{"formula": "alpha-SeO₂", "xc": "B3LYP", "theoretical electronic band gap [eV]": 5.4}
{"formula": "Sc₂LiNaS₄", "sg": "P3m1, #156", "case": "-1.5% biaxial strain parallel to (0001)", "xc": "HSE06 hybrid DFT", "theoretical electronic band gap [eV]": 2.4}
{"formula": "Zn₃LaO₄", "sg": "Pm-3n, #223", "xc": "DFT (PBEsol)", "theoretical electronic band gap [eV]": 0.0}
{"formula": "Na₂H₁₆SO₁₂", "sg": "P-1, #2", "case": "(001) plane strained biaxially by +2.25%, remaining dimensions unchanged", "xc": "DFT-LDA", "theoretical electronic band gap [eV]": 4.9}
{"formula": "Sn₂LaKO₆", "sg": "P4/mmm, #123", "xc": "vdW-DF-cx", "theoretical electronic band gap [eV]": 0.9}
{"formula": "Co₄Nb₃Ge₄", "sg": "Immm, #71", "case": "keeping the Hf₃Co₄Ge₄ lattice", "xc": "HSE06 hybrid DFT", "theoretical electronic band gap [eV]": 0.0}
{"formula": "Al₅Mo", "sg": "P321, #150", "xc": "HSE12s", "theoretical electronic band gap [eV]": 0.0}
{"formula": "SnSTe", "sg": "Cm, #8", "xc": "r²SCAN+rVV10", "theoretical electronic band gap [eV]": 0.0}